With r2SCAN+D4, we obtain for SeTaTe in #186 (remark: the magnetic order is undecided) a magnetic moment of 0.26 μB/atom.
With r2SCAN+U, we obtain for cesium iron fluoride (Cs7Fe2F11) in #65 a magnetic moment of 0.00 μB/atom.
Calculations on KLiGeF6 in R3 with HSEsol yield a magnetic moment of 0.00 μB/atom.
With r2SCAN, we obtain for lithium copper oxide (Li4Cu4O5) in #107 (remark: the magnetic order is undecided) a magnetic moment of 0.15 μB/atom.
With PBE, we obtain for manganese cobalt germanide (MnCo2Ge2) in #139 a magnetic moment of 0.79 μB/atom.
With PBE, we obtain for Zr3N4 in I4/mmm a magnetic moment of 0.00 μB/atom.
With r2SCAN, we obtain for protactinium platinum copper phosphide (Pa3Pt2CuP3) in #187 a magnetic moment of 0.11 μB/atom.
With r2SCAN, we obtain for La2CdSb4 in P-4m2 a magnetic moment of 0.00 μB/atom.
With r2SCAN, we obtain for Mn5Ga4Al intermetallic in #123 a magnetic moment of 0.00 μB/atom.
Calculations on P2S5Sr2Te in #1 with r2SCAN+rVV10 yield a magnetic moment of 0.00 μB/atom.
Calculations on mercury fluoride (HgF) in #139 with r2SCAN+rVV10 yield a magnetic moment of 0.00 μB/atom.
With HSE06, we obtain for ArBeB2O3F2 in R32 a magnetic moment of 0.00 μB/atom.